First-principles data

Calculations on Nb5Mo4Pt [P4/mmm] with r2SCAN yield a real part of the dielectric function at 633 nm of -8.7 and an ε2 at 633 nm of 29.
Calculations on YPdIn6 [P4/mmm] with r2SCAN yield a number of 5p electrons per indium atom in filled states of 2.1 and a barycentre of the filled part of the In 5p band referenced to the Fermi energy of -3.59 eV.
With r2SCAN shifted to the HSE06 gap with spin–orbit coupling, we obtain for LaMg3Bi3 [No. 148] an index of refraction at 589 nm for light polarized perpendicular to the c-axis of 4.34 and a refractive index at 589 nm for light polarized along c of 4.11.
With r2SCAN+rVV10, we obtain for KGaPaBr6 [No. 163] an unsigned on-site spin magnetic moment (Pa, w/ SOC) of 0.90 μ_B and a spin contribution to the total magnetic moment with SOC of 0.93 μB per formula unit.
With r2SCAN shifted to the HSE06 gap, we obtain for Ba2In(OH)7 [No. 15] a n∞ of 1.66, a high-frequency dielectric constant of 2.76, an index of refraction n for 589 nm light of 1.68, a birefringence Δn at long wavelengths of 0.007, a birefringence Δn at 589 nm of 0.008 and a reciprocal dispersive power of 53.
With r2SCAN+rVV10, we obtain for Rb3Sr2US6 [No. 12] a calculated minimum direct band gap of 1.45 eV and a bandgap calculated with spin–orbit coupling (SOC) of 1.24 eV.
Calculations on ScMgZn17 [No. 160] with r2SCAN yield a formation energy from the elements of -0.1 eV atom⁻¹.
With r2SCAN, we obtain for MgHfPt6 [No. 123] a reflectivity at 450 nm of 65 %, a reflectivity at 550 nm of 57 %, a reflectivity at 633 nm of 54 % and a reflectivity at 650 nm of 54 %.
With r2SCAN, we obtain for NaCuPd2F8 [No. 2] a valence-band separation Ev1 − Ev2 within the VBM spin channel of 0.29 eV.
Calculations on AlWO4 [No. 12] with r2SCAN+U yield an electron DOS effective mass of 7.8 m_e, a 300 K effective density of conduction-band states NC of 5.4e+20 per cm³, an energy separation to the next conduction band of 0.66 eV, a hole effective mass of 10 m_e, a hole DOS mass mdh of 21 m_e and a VB effective density of states at 300 K of 2.4e+21 per cm³.
With r2SCAN shifted to the HSE06 gap, we obtain for Na4Zr3S8 [R-3m] a calculated absorption edge offset above Eg of 0.02 eV, a threshold energy for direct absorption of 10 per micrometer of 3.02 eV, a direct-transition absorption coefficient α(589 nm) of 1.5 per μm and a photovoltaic efficiency limit of a 0.5 μm film from direct optical transitions of 20.4 %.
With r2SCAN, we obtain for Sr6BiAl(BO3)6 [No. 148] a hole eff. mass (ab plane) of 13 m_e and a hole effective mass along [001] of 1.7 m_e.